Computed values

| Formula | Symmetry | System | Functional | Remark | Result |
|---|---|---|---|---|---|
| Ca-doped polar orthorhombic ZrO2 (Pca2₁) with Ca on 3.12% of cation sites and charge-compensating vacancies on 1.56% of O sites | - | (111) film at -1% biaxial strain, one quasi-random Zr31CaO63 cell, uniform polarization reversal through the tetragonal structure | DFT (LDA) | not checked against measurements | switching barrier Eb 30.0 meV per formula unit; ΔE between final and initial polarization states, E_final − E_initial, with dopants kept on their original sites 16.1 meV per formula unit; ferroelectric polarization Ps along c, half of the total reversal 2P_s 52.5 μC cm⁻² |
| InP | F-43m | S on P's site at the intrinsic stacking fault on (111), charge +1 | r2SCAN (VASP) | not checked against measurements; uncertain by about 0.005 eV from the potential step across the fault | dopant segregation energy at the site closest to the fault plane, taken from the side of the polar fault with the lower dopant energy, negative values meaning segregation is favored 0.007 eV; dopant segregation energy at the most favorable site near the fault, taken from the side of the polar fault with the lower dopant energy, negative values meaning segregation is favored -0.007 eV |
| monoclinic ZrO2 | - | interstitial H atom, charge -1, atom: O with 4 Zr at 2.10 to 2.32 Å, 2.2 Å from the defect | HSE06 ΔSCF on r2SCAN geometries | such values missed their lab check | ΔEB(O 1s) relative to the same site in the perfect lattice -0.53 eV; O 1s BE shift referenced to the mean over O sites in the pristine host -0.28 eV |
| beta-Si3N4 | P63/m | Sb on Si's site, net spin 1 μB at charge 0 and 0 μB at charge -1, in a metastable form at charge 0 | HISS | it has rearranged away from the named sites; one charge is never the lowest (negative U) | offset ΔQ of the potential energy curve minima for charge states 0 and -1 1.11 amu^½ Å; peak atomic displacement for the 0/-1 charge-state pair 0.11 Å |
| GaAs | F-43m | slip by 1/6[11-2] on (111), in the glide set, under 2% compressive biaxial strain in the plane | HSE06 on r2SCAN geometries | not checked against measurements | unstable SFE with out-of-plane relaxation only 1443 mJ/m²; generalized stacking fault energy (GSFE) at the end of the slip path, relaxed only normal to the fault plane 29.0 mJ/m² |
| Ge | Fd-3m | perfect screw dislocation, Burgers vector 1/2⟨110⟩, line along ⟨110⟩, core structure: glide set, reconstructed with a double period, dipole array with cores 20 Å apart | DFT (r2SCAN) | not checked against measurements | shortest Ge-Ge bond length at the dislocation core 2.40 Å; maximum Ge–Ge bond length at the dislocation core 2.64 Å |
| gas-phase dissociative ionization e⁻ + CrCp2 → CrCp + Cp⁺ + 2 e⁻ | - | - | r2SCAN-D4//ωB97X-D3(BJ) | not checked against measurements | thermochemical threshold at 0 K 12.23 eV |
| amorphous SiO2 with 4.1 OH per nm² | - | reaction O-[C8H11O2Si]* + Hf(NMe2)4 → O-Hf(NMe2)3* + [C8H11O2Si]NMe2 (Hf(NMe2)4 = tetrakis(dimethylamido)hafnium) at a full inhibitor layer of trimethoxy(phenyl)silane (bound by SiPh(OMe)3 + H* → SiC8H11O2* + CH4O; 2.1 per nm²), 1.45 nm² cell | r2SCAN+rVV10 | one patch of a glass that a learned potential made; the slab has a lower form | TS bond length of the reacting Si–N pair 1.79 Å; TS bond length of the reacting Hf–O pair 2.87 Å; TS bond length of the reacting Si–O pair 2.27 Å; TS bond length of the reacting Hf–N pair 2.49 Å |
| gaseous Zr(NMe2)4 | - | name: tetrakis(dimethylamido)zirconium (TDMAZ) | binary-encounter-Bethe (BEB) theory on Hartree-Fock orbitals with an ωB97M-V threshold | not checked against measurements; Hartree-Fock's electronic state may differ from DFT's | maximum of the total ionization cross section σ_ion(E) for electron collisions 35.9 Å²; electron energy at the peak of the ionisation cross section 76 eV |
| CH2* on the Mo/N-terminated β-Mo2N(001) surface | - | - | optB88-vdW//rev-vdW-DF2 | the same calculation in rev-vdW-DF2 missed its lab check | formation energy referenced to gas-phase CH4 and H2 0.51 eV |
| amorphous oxide with a metal composition of In:Ga:Zn = 1:3:2 | - | O atom (of a hydroxyl; neighbours Ga at 1.86 Å (which has 4 O), Ga at 1.87 Å (4 O); H at 1.046 Å; 1.05 Å from the defect) at interstitial H (charge -1; as a hydroxyl; nearest metals Ga at 2.4 Å, Ga at 2.4 Å, In at 2.6 Å, In at 2.6 Å and Ga at 3.0 Å) | r2SCAN ΔSCF | a learned potential made the glass; it may ionize in a larger cell; metals trap two of the electrons, and in HSE06 such forms are almost never as stable as charge +1; without the cell's charged background, about 0.2 eV higher per unit of positive charge | O 1s BE shift vs. mean O BE of the defect-free film 1.31 eV |
| wurtzite GaN with B on 4.17% of the cation sites | - | (0001) film at -2% biaxial strain, one quasi-random Ga46B2N48 cell, lowest unconstrained path found for polarization reversal in 48 formula units | r2SCAN+rVV10 | not checked against measurements | switching barrier Eb 126.1 meV per formula unit |
| Ta substituting for one Ti atom at a depth of 4.7 Å in Si-terminated C54 TiSi2(111) | - | axes a < b < c | RPBE on rescaled rev-vdW-DF2 geometries | the same calculation in rev-vdW-DF2 missed its lab check on pure metals; the clean surface is partly reconstructed | Ta-for-Ti substitution energy vs. solid tantalum and titanium 0.24 eV |
| the gas-phase ion-pair formation e⁻ + MoBr(CO)3 → Mo(CO)3⁺ + Br⁻ + e⁻ | - | - | CCSD(T)//ωB97X-D3(BJ) | not checked against measurements | thermochemical threshold at 0 K 7.85 eV |
| Ti(NH2)Cl4 adsorbed on TiN(100) exposing both N and Ti atoms | - | - | RPBE//rev-vdW-DF2 | the same calculation in rev-vdW-DF2 missed its lab check | E_f (vs. Ti(s), HCl(g), NH3(g), H2(g)) -6.76 eV |
| the aqueous reaction HCl + Sn(OH)3(OIn(OH)2(H2O)) → InCl(OH)2(H2O) + Sn(OH)4 | - | undissociated molecules at 1 mol/L in pure water, no explicit solvent | ωB97M-V/C-PCM//B3LYP-D4 | checked against only a few measurements | Gibbs free energy of reaction at 25 °C -85.2 kJ mol⁻¹ |
| IrH(PF3)4(a) → Ir(PF3)4(a) + H(a) on IrAl(110)-Al/Ir | - | - | RPBE//rev-vdW-DF2 | no saddle, as the path falls straight to the products; further bonds break past the saddle; the reactant is unbound in this method, so this means little | barrier along the proposed path, relative to the adsorbed reactant 0.83 eV |
| amorphous InGaZnO4 of low density (5.53 g/cm³) | - | O atom (bonded to 1 Ga and 2 Zn; to 1 Ga and 3 Zn without the defect; 2.79 Å from the defect) at an O vacancy holding one H (charge -1; as H on metal; the missing O was bonded to 1 Ga and 3 Zn; nearest metals Zn at 2.0 Å, Ga at 2.2 Å, Zn at 2.5 Å, Zn at 2.5 Å and Zn at 2.7 Å) | HSE06 on r2SCAN geometries | such values missed their lab check; a learned potential made the glass; it may ionize in a larger cell; metals trap two of the electrons, and in HSE06 such forms are almost never as stable as charge +1 | NQCC C_Q for ¹⁷O 4.13 MHz |
| amorphous In-Zn oxide (In:Zn = 5:1) | - | In atom (bonded to 6 O; 3.26 Å from the defect) at interstitial H (charge -1; as H on metal; nearest metals In at 2.0 Å, In at 2.0 Å, In at 2.7 Å, In at 3.1 Å and In at 3.2 Å) | DFT (r2SCAN) | such values missed their lab check, which had only other elements; a learned potential made the glass; usually not the lowest form at this charge; includes a lasting rearrangement of the glass | ¹¹⁵In nuclear quadrupole coupling constant (C_Q) -177 MHz; quadrupolar asymmetry 0.35 |
| CoH(PF3)2* dissociation to Co(PF3)2* + H* at the (0001) surface of cobalt | - | - | RPBE//rev-vdW-DF2 | - | activation energy (Ea) relative to the adsorbed reactant state 0.53 eV |
| subsurface interstitial H under the stepped Ir(211) surface | - | the most weakly bound atom of an adsorbed layer of 9.6 H atoms/nm² (7 per cell), with the others left on the surface, most stable site up to 2.15 Å deep | r2SCAN+rVV10 on rescaled rev-vdW-DF2 geometries | the same calculation in rev-vdW-DF2 missed its lab check on pure metals | energy referenced to hydrogen adsorbed on the surface 1.44 eV |
| a 5-layer stack of MoS2 in AbA BcB CbC AcA CbC stacking | - | sites lettered from the bottom, anions in capitals | r2SCAN+rVV10 | not checked against measurements | mean electrostatic potential at the atomic positions in layer 2 referenced to that in layer 1 (bottom layer counted first) -47.2 mV; transferred electron density Δn from layer 1 (lower) to layer 2 (upper) 1.69 ×10¹² cm⁻²; mean electrostatic potential at the atomic positions in layer 3 referenced to that in layer 2 (bottom layer counted first) 0.3 mV; transferred electron density Δn from layer 2 (lower) to layer 3 (upper) 0.00 ×10¹² cm⁻²; mean electrostatic potential at the atomic positions in layer 4 referenced to that in layer 3 (bottom layer counted first) 55.6 mV; transferred electron density Δn from layer 3 (lower) to layer 4 (upper) -1.80 ×10¹² cm⁻² |
| Si–N bond-breaking step in wet etching of silicon nitride by aqueous H3PO4 (Si(NH2)-NH at one corner of a Si4(NH)6 cage cluster, H at the others) | - | 3 further explicit waters, etchant at 1 mol/L, direct path with no adduct | PBE0-D3(BJ)/SMD//B3LYP-D4 | this method missed its lab check; ωB97M-V's Si-N barriers are far below those from measured etch rates | activation free energy at 25 °C (largest rise from the reactants or any earlier minimum) 23.8 kJ mol⁻¹; log10(k_Eyring/s⁻¹) per bond at 25 °C with 1 mol/L etchant 8.6 |
| oxygen vacancy (V_O) in amorphous indium gallium zinc oxide with In:Ga:Zn = 3:2:1 | - | 174-atom sample no. 4 | DD-PBE0 + transition-state theory with r2SCAN prefactors | a learned potential made the glass; not checked against measurements; corrected for the glass's own relaxation; a lower path may be missing | Arrhenius Ea of defect diffusivity D, charge +2, 100–400 °C 1.60 eV; log₁₀(D₀ / cm² s⁻¹) for charge state +2, 100–400 °C -1.1 |